First-principles data

[r²SCAN+rVV10] GeS₄ (P2₁): calculated smallest direct gap = 2.66 eV
[HSE] CsMg(BF₄)₃ (R3̄): calculated smallest direct gap = 9.83 eV
[HSE] ThCuAsSe (Pnma): calculated smallest direct gap = 0.43 eV, calculated E_gap with SO coupling = 0.34 eV
[r²SCAN] Cu₂ZnO₂ (P2₁2₁2₁): calculated smallest direct gap = 1.10 eV